DFT results

| crystal | symmetry | method | average volume per atom [A^3/atom] |
|---|---|---|---|
| GaAcF6 | R-3m, no. 166 | DFT (r2SCAN) | 13 |